[r2SCAN meta-GGA] Nb3W2Mo4 (P-3m1): electron-phonon resistivity at 300 K = 5.3 μΩ-cm
[DFT (PBEsol)] NbIrZn (Cmcm) (remark: doubtful): electron-phonon resistivity at 300 K = 43.3 μΩ-cm
[DFT (PBEsol)] Ta4CN (C2/m): electron-phonon resistivity at 300 K = 15.5 μΩ-cm
[DFT (PBEsol)] SrAlSi (Cmcm): electron-phonon resistivity at 300 K = 29.6 μΩ-cm
[r2SCAN meta-GGA] Li2RhIn (F-43m): electron-phonon resistivity at 300 K = 8.3 μΩ-cm
[r2SCAN meta-GGA] YScCTe (P-3m1), constrained to the YScCSe lattice: electron-phonon resistivity at 300 K = 37.5 μΩ-cm
[DFT (PBEsol)] SrYZn (I4/mmm) (remark: doubtful): electron-phonon resistivity at 300 K = 233.8 μΩ-cm
[DFT (PBEsol)] Hf2ZnGa3 (R-3m): electron-phonon resistivity at 300 K = 21.5 μΩ-cm
[r2SCAN meta-GGA] PtAl5 (I4/mcm): electron-phonon resistivity at 300 K = 19.5 μΩ-cm
[DFT (PBEsol)] TiHf2Ga (P4/mmm): electron-phonon resistivity at 300 K = 33.8 μΩ-cm
[DFT (PBEsol)] BaZn2SiGe (Imm2): electron-phonon resistivity at 300 K = 35.8 μΩ-cm
[r2SCAN meta-GGA] Ag (Fm-3m), +0.8% uniaxial strain along [111]: electron-phonon resistivity at 300 K = 1.8 μΩ-cm; vs observed: unstrained Ag (Fm-3m): resistivity = 1.6 μΩ cm (300 K)
[r2SCAN meta-GGA] SrMgSi4 (P6/mmm): electron-phonon resistivity at 300 K = 26.3 μΩ-cm
[DFT (PBEsol)] TaTiSi2 (Amm2): electron-phonon resistivity at 300 K = 25.3 μΩ-cm
[r2SCAN meta-GGA] SrMoIr (P4/nmm): electron-phonon resistivity at 300 K = 33.2 μΩ-cm
[r2SCAN meta-GGA] NbPtSi (P63mc) (remark: doubtful): electron-phonon resistivity at 300 K = 158.6 μΩ-cm